r2SCAN gives Mn₂VO₅ (No. 62) a shear modulus of 49 GPa and a Young's modulus of 131 GPa.

perturbation theory (r2SCAN) predicts that CuAl₃As₂Se₂ (No. 115) has an electronic permittivity, as AMSET was given it of 7.6.